First-principles data

Compound & Case & Functional & Remark & Energy relative to AcB CaB stacking [meV per unit cell] & Interlayer gap Δz between the interfacial atomic planes [Å] & out-of-plane potential difference (top minus bottom, in vacuum) [mV] \\
\hline
bilayer of BiTeCl (Te-Bi-Cl from the bottom) on BiTeCl (Cl-Bi-Te from the bottom) with its upper layer shifted 5/12 of the cell's long diagonal from AcB BcA stacking & sites lettered from the bottom, anions in capitals, AcB CaB is at 1/3 & r2SCAN+rVV10 & not checked against measurements & 12.35 & 3.406 & -19.2 \\